Ga2AsBi [P-4m2], -2.25% biaxial strain in the (110) plane, other dimensions held
functional: DFT (PBE)
total energy per atom referenced to zero strain: 9.605 meV atom⁻¹
mean in-plane stress σ∥ (positive = tensile): -2.461 GPa